Task: estimate the DFT (r2SCAN) result for Li6PdBr8 [Pmmm].
Answer: calculated smallest direct gap 0.78 eV

Q: What does DFT (PBE) give for silicon carbide [Imm2]?
A: The ΔE_f is -0.12 eV/atom.
In experiments on SiC (cubic, beta, F-43m), the formation enthalpy is -65.3 kJ/mol (298.15 K).

Q: What does r2SCAN+rVV10 give for Ca3 Na2 Sb4 [P2_1]?
A: The calculated density is 4.16 g/cc and the cohesive energy of the solid is 3.13 eV/atom.

Q: What does hybrid DFT (HSE06) give for Li5BiI4 [C2/m]?
A: The calculated smallest direct gap is 1.62 eV.